## bare β-Si3N4(0001), surface Si atom (bonded to 3 N, and to P of the adsorbate; 0.3 Å below the adsorbate-free surface's top heavy atom) beside intact adsorbed PH3, coverage 0.67 per nm²
r2SCAN+rVV10 results
remark: the surface is metastable, as it has a lower form; at best metastable, as a reacted form is lower
d<sub>min</sub>(Si–N): 1.62 Å
longest Si–N bond: 1.81 Å
surface–adsorbate Si–P bond length: 2.33 Å